Crystal, Space group, Method, E_form [eV/atom]
orthorhombic yttrium molybdate, "Pbcn, orthorhombic", DFT-r2SCAN, -2.72